compound & space group & case & functional & work function [eV] & expt. \\
\hline
TiAl3 & I4/mmm & (118) surface & r2SCAN & 4.28 & - \\
dicalcium ruthenate (100) surface & P2$_1$/c, monoclinic & - & r2SCAN & 2.64 & - \\
D022 Ni$_3$Ta (110) surface & I4/mmm, tetragonal & NSP calculation & r2SCAN & 4.56 & - \\
CoFeB (110) surface & Fmmm, orthorhombic & - & r2SCAN & 4.22 & - \\
C49 titanium disilicide (010) surface & Cmcm, orthorhombic & - & r2SCAN & 4.18 & TiSi2 (Fddd): work function = 4 eV (approximate mid-value of reported values) \\
Sn$_3$Fe$_2$Mn (221) surface & Cmmm, orthorhombic & - & r2SCAN & 4.24 & - \\
Sn$_2$ZnSr (111) surface & P2$_1$/m, monoclinic & - & r2SCAN & 3.80 & - \\
InCo$_2$Zr$_2$ (111) surface & P4/mbm, tetragonal & - & r2SCAN & 3.83 & - \\